DFT results

Calculations on Zn incorporated on the Pt sublattice (Zn(Pt)) in AlCuPt2 [P4/mmm] (1 in 16) with HSE06 yield an electronic DOS in a window of about ±0.4 eV centered on the Fermi energy of 0.168 states/eV per atom.
With MACE-MPA-0 (machine-learned potential), we obtain for Co2Sc3Zn [P4/mmm] an average volume per atom of 16.5 Å^3/atom.
With MACE-MPA-0 (machine-learned potential), we obtain for N10Ta5V [Amm2] a heat of formation of -1.02 eV atom⁻¹.
Calculations on Fe substituting for Pt in 1T-PtS2 [P-3m1] (16.7% Fe) with rVV10 (remark: doubtful: the moment doesn't fit the electron count, so bands are partly filled on this k-mesh) yield a net spin magnetization integrated over the cell of 1.312 Bohr magnetons and a maximum atom-resolved spin moment of 1.307 Bohr magnetons.
Calculations on CaFeNiSi2 [I-4m2] with PET-OMat-S (machine-learned potential) yield an average volume per atom of 15.2 Å^3/atom.
Calculations on a neutral Ir vacancy defect (Vac(Ir)) in CrFe4Ir [F-43m] (24-atom cell, from the pure elements) with r²SCAN (remark: doubtful: it includes the strain energy of another functional's geometry) yield an E_form of 3.49 eV.
Calculations on the (100) facet of Au2InLu2 [P4/mbm] (11.6 Å film) with r²SCAN yield an E_surf of 1.44 J m⁻².
With PBEsol, we obtain for ordered Mg0.25Cd0.375Hg0.375Se0.25Te0.75 [P1] (remark: doubtful: it relaxed to a cell whose proportions differ from the given one's by over 8%) an average volume per atom of 32.6 Å^3/atom.
With rev-vdW-DF2, we obtain for S4Se2SnW2 [Cm] an average volume per atom of 20.6 Å^3/atom.
With r²SCAN, we obtain for Sc3MnAl3Si2 [P31m] (remark: not the ground state) a cell length a of 6.605 Å and a c-axis lattice parameter of 4.037 Å.
Calculations on a neutral S vacancy defect (Vac(S)) (site 3 of 4) in STeW [Cm] (24-atom cell, from the pure elements) with PET-MAD-S 1.6 (machine-learned potential) (remark: doubtful: it includes the strain energy of another functional's geometry) yield an E_form of 3.33 eV.
Calculations on the (100) facet of Al2PdTi3 [Cmmm] (5.7 Å film) with PBEsol yield an E_surf of 1.97 J m⁻².
With HSE06, we obtain for the (11-20) facet of O6RuTeTl [P312] (7.9 Å film) a net spin moment of 0.04 μB per atom.
Calculations on neutral interstitial B (B(i)) in CaPd2Zn2 [I4/mmm] (30-atom cell) with r²SCAN yield a greatest distance moved by any host atom of 0.385 Å.
Calculations on the (010) facet of C5Ta2Ti3 [Immm] (8.7 Å film) with r²SCAN yield a ⟨dNN⟩ of 2.123 Å, a geometric slab thickness excluding atomic radii of 6.689 Å and a minimum atomic pair distance r_min of 2.035 Å.
Calculations on the (110) facet of ScY2Zn [P4mm] (9.7 Å film) with PBEsol yield an electronic DOS in a window of about ±0.2 eV centered on the Fermi energy of 1.480 states/eV per atom.
Calculations on ReTe2 [P-1] with r²SCAN+D3(BJ) yield a hole effective mass mh* harmonically averaged over directions of 0.606 m0.
Calculations on Ta2WPt [Ama2] with PET-OMAD-S (machine-learned potential) yield a VRH shear modulus G of 90.49 GPa, an aggregate Young's modulus Y (VRH) of 241.9 GPa, a highest Gamma-point phonon wavenumber of the calculated cell of 257.1 cm-1, an enthalpy of mixing ΔH_mix from the Pm-3n end members W3Pt and Ta3Pt of -8.143 meV atom⁻¹, a ν_VRH of 0.337 and an isotropic aggregate VP of 4.428 km s⁻¹.
With r²SCAN+rVV10, we obtain for Sb incorporated on the Ti sublattice (Sb(Ti)) in beta-Al2O5Ti (1 in 6) a substitution energy E_sub of 7.42 eV.
With PBEsol, we obtain for the (11-20) facet of BiGaO6Te [P312] (10.4 Å film) an E_surf of 1.08 J m⁻².
With r²SCAN, we obtain for a neutral Hf vacancy defect (Vac(Hf)) (next to 4 C and 2 N) in C4Hf5N [C2/m] (30-atom cell, from the pure elements) an E_form of 7.53 eV.
With r²SCAN, we obtain for Ti substituting for V in CaV2O4 [Cmcm] (1 in 12) an electronic DOS in a window of about ±0.4 eV centered on the Fermi energy of 0.399 states/eV per atom, a spin polarisation in the vicinity of the Fermi level of 86.90 %, a net spin magnetization integrated over the cell of 22.64 Bohr magnetons and a maximum atom-resolved spin moment of 1.868 Bohr magnetons.
Calculations on Re substituting for Cu in CuMoO4-III [P-1] (1 in 4) with WC (remark: not the ground state) yield a net spin magnetization integrated over the cell of 2 Bohr magnetons and a maximum atom-resolved spin moment of 1.306 Bohr magnetons.
With LDA, we obtain for Ba incorporated on the K sublattice (Ba(K)) in Cl6Cs2KRh [Fm-3m] (1 in 4) a net spin magnetization integrated over the cell of 0.997 Bohr magnetons and a maximum atom-resolved spin moment of 0.208 Bohr magnetons.
With PBEsol, we obtain for Al4GaNP4 [Imm2] a hole effective mass mh* harmonically averaged over directions of 0.437 m0 and an enthalpy of mixing ΔH_mix from the Imm2 end members Ga5NP4 and Al5NP4 of 26.50 meV atom⁻¹.
Calculations on a film with its surfaces parallel to the (101) planes of Nb2Ta5 (about 10 Å thick ({710} on the underlying cubic axes)) with PBEsol yield a cell length a of 3.276 Å, a unit-cell parameter b of 23.20 Å, a ⟨dNN⟩ of 2.746 Å and a height difference Δz between the highest and lowest atoms of 8.849 Å.
Calculations on neutral interstitial W (W(i)) in ordered WS0.5Se1.5 [Imm2] (24-atom cell) with rev-vdW-DF2 yield a calculated E_LUMO − E_HOMO of 0.000 eV.
With LDA, we obtain for AgCu4 [P4/mmm] an electronic DOS in a window of about ±0.2 eV centered on the Fermi energy of 0.299 states/eV per atom.
Calculations on the (10-10) facet of Au2LaMgZn2 [P-3m1] (3.9 Å film) with PBEsol yield a work function of 4.15 eV.
Calculations on InNb4Se4Te4 [F-43m] with r²SCAN yield an average volume per atom of 26.9 Å^3/atom.
With r²SCAN, we obtain for a neutral Pt vacancy defect (Vac(Pt)) (site 1 of 2) in Pt3RuY4 [P4/mmm] (32-atom cell) (remark: doubtful: the cell, or its vacuum, may be too small for this result) a greatest distance moved by any host atom of 0.068 Å.
Calculations on Cd incorporated on the Al sublattice (Cd(Al)) (site 1 of 3) in Al4Ca2CuPt3 [C222] (1 in 12) with r²SCAN+rVV10 yield an electronic DOS in a window of about ±0.4 eV centered on the Fermi energy of 0.440 states/eV per atom.